Calculated properties

Within vdW-DF3-opt1, the F8 Mg1 Sr1 Zn2 (010) surface [Cmmm, orthorhombic] (thickness t = 7.0 Å) is found to have an electron affinity of 3.58 eV.